Calculated properties

Task: estimate the r²SCAN result for La3Ge7 [Cmmm].
Answer: average atomic basin volume of lanthanum from Bader analysis 21.8 Å³ and average atomic basin volume of germanium from Bader analysis 24.4 Å³

Task: estimate the r2SCAN+rVV10 result for CuScTe2 [P-42_1m].
Answer: average atomic basin volume of copper from Bader analysis 16.5 Å³, average atomic basin volume of scandium from Bader analysis 11.6 Å³ and average atomic basin volume of tellurium from Bader analysis 35.4 Å³

Task: estimate the r²SCAN result for Sc2Co3Ga4 [Fmmm].
Answer: average atomic basin volume of scandium from Bader analysis 11.1 Å³, average atomic basin volume of cobalt from Bader analysis 14.3 Å³ and average atomic basin volume of gallium from Bader analysis 17.3 Å³

Q: What does r²SCAN give for AgRh5S8 [F-43m]?
A: The average atomic basin volume of silver from Bader analysis is 20.3 Å³, the average atomic basin volume of rhodium from Bader analysis is 15.1 Å³ and the average atomic basin volume of sulfur from Bader analysis is 19.0 Å³.

Task: estimate the r²SCAN result for Sc3Ga4Ge2 [P-62m].
Answer: average atomic basin volume of scandium from Bader analysis 12.0 Å³, average atomic basin volume of gallium from Bader analysis 18.7 Å³ and average atomic basin volume of germanium from Bader analysis 24.8 Å³

Q: What does r2SCAN+U+rVV10 give for KLiCrCl6 [C2]?
A: The average atomic basin volume of potassium from Bader analysis is 21.6 Å³, the average atomic basin volume of lithium from Bader analysis is 3.4 Å³, the average atomic basin volume of chromium from Bader analysis is 8.5 Å³ and the average atomic basin volume of chlorine from Bader analysis is 31.2 Å³.

Q: What does r²SCAN give for CoNiSi [Pnma]?
A: The average atomic basin volume of cobalt from Bader analysis is 10.8 Å³, the average atomic basin volume of nickel from Bader analysis is 10.7 Å³ and the average atomic basin volume of silicon from Bader analysis is 10.4 Å³.

Task: estimate the r²SCAN result for U2Ru3Si5 [C2/c].
Answer: average atomic basin volume of uranium from Bader analysis 19.6 Å³, average atomic basin volume of ruthenium from Bader analysis 18.3 Å³ and average atomic basin volume of silicon from Bader analysis 14.0 Å³

Task: estimate the r²SCAN result for BaCuVS3 [Cmcm].
Answer: average atomic basin volume of barium from Bader analysis 24.8 Å³, average atomic basin volume of copper from Bader analysis 11.7 Å³, average atomic basin volume of vanadium from Bader analysis 10.5 Å³ and average atomic basin volume of sulfur from Bader analysis 24.7 Å³

Task: estimate the r²SCAN result for behierite (TaBO4).
Answer: average atomic basin volume of tantalum from Bader analysis 8.3 Å³, average atomic basin volume of boron from Bader analysis 1.1 Å³ and average atomic basin volume of oxygen from Bader analysis 10.9 Å³

Q: What does r²SCAN give for HfZrAuN [Cmcm]?
A: The average atomic basin volume of hafnium from Bader analysis is 13.7 Å³, the average atomic basin volume of zirconium from Bader analysis is 13.7 Å³, the average atomic basin volume of gold from Bader analysis is 23.7 Å³ and the average atomic basin volume of nitrogen from Bader analysis is 12.0 Å³.

Q: What does r2SCAN+U give for Ag2NiCl4 [Cmmm]?
A: The average atomic basin volume of silver from Bader analysis is 19.9 Å³, the average atomic basin volume of nickel from Bader analysis is 10.4 Å³ and the average atomic basin volume of chlorine from Bader analysis is 25.4 Å³.

Task: estimate the r²SCAN result for La5NiGe3 [P6_3/mcm].
Answer: average atomic basin volume of lanthanum from Bader analysis 24.9 Å³, average atomic basin volume of nickel from Bader analysis 22.8 Å³ and average atomic basin volume of germanium from Bader analysis 35.6 Å³

Q: What does r²SCAN give for Cu4AgSn [F-43m]?
A: The average atomic basin volume of copper from Bader analysis is 12.4 Å³, the average atomic basin volume of silver from Bader analysis is 16.8 Å³ and the average atomic basin volume of tin from Bader analysis is 18.7 Å³.

Task: estimate the r²SCAN result for Rh3PdGe2 [Pmc2_1].
Answer: average atomic basin volume of rhodium from Bader analysis 15.3 Å³, average atomic basin volume of palladium from Bader analysis 15.3 Å³ and average atomic basin volume of germanium from Bader analysis 12.0 Å³

Q: What does r2SCAN+rVV10 give for GaGeAsS [P3m1]?
A: The average atomic basin volume of gallium from Bader analysis is 15.2 Å³, the average atomic basin volume of germanium from Bader analysis is 20.2 Å³, the average atomic basin volume of arsenic from Bader analysis is 28.3 Å³ and the average atomic basin volume of sulfur from Bader analysis is 28.6 Å³.

Task: estimate the r2SCAN+rVV10 result for RbK4I4Br [I4/m].
Answer: average atomic basin volume of rubidium from Bader analysis 29.7 Å³, average atomic basin volume of potassium from Bader analysis 23.0 Å³, average atomic basin volume of iodine from Bader analysis 62.4 Å³ and average atomic basin volume of bromine from Bader analysis 51.6 Å³

Q: What does r²SCAN give for Chevrel phase HoMo6Se8?
A: The average atomic basin volume of holmium from Bader analysis is 16.9 Å³, the average atomic basin volume of molybdenum from Bader analysis is 14.2 Å³ and the average atomic basin volume of selenium from Bader analysis is 25.7 Å³.

Q: What does r2SCAN+U give for FeSO4 [Pnma]?
A: The average atomic basin volume of iron from Bader analysis is 10.1 Å³, the average atomic basin volume of sulfur from Bader analysis is 3.4 Å³ and the average atomic basin volume of oxygen from Bader analysis is 14.4 Å³.

Q: What does r²SCAN give for Mg2Ni2RhZn5 [P4/mbm]?
A: The average atomic basin volume of magnesium from Bader analysis is 5.9 Å³, the average atomic basin volume of nickel from Bader analysis is 16.2 Å³, the average atomic basin volume of rhodium from Bader analysis is 20.4 Å³ and the average atomic basin volume of zinc from Bader analysis is 15.3 Å³.

Q: What does r²SCAN give for Ca2Rh5Sn4 [Fmmm]?
A: The average atomic basin volume of calcium from Bader analysis is 15.2 Å³, the average atomic basin volume of rhodium from Bader analysis is 23.3 Å³ and the average atomic basin volume of tin from Bader analysis is 21.6 Å³.

Task: estimate the r²SCAN result for ScRuCuAl [Pmmm].
Answer: average atomic basin volume of scandium from Bader analysis 9.7 Å³, average atomic basin volume of ruthenium from Bader analysis 23.0 Å³, average atomic basin volume of copper from Bader analysis 17.2 Å³ and average atomic basin volume of aluminum from Bader analysis 9.0 Å³

Q: What does r²SCAN give for Nb2MoGa2 [P4/mbm]?
A: The average atomic basin volume of niobium from Bader analysis is 15.2 Å³, the average atomic basin volume of molybdenum from Bader analysis is 18.8 Å³ and the average atomic basin volume of gallium from Bader analysis is 15.8 Å³.

Q: What does r²SCAN give for FeNiSi [Pnma]?
A: The average atomic basin volume of iron from Bader analysis is 10.9 Å³, the average atomic basin volume of nickel from Bader analysis is 11.7 Å³ and the average atomic basin volume of silicon from Bader analysis is 11.5 Å³.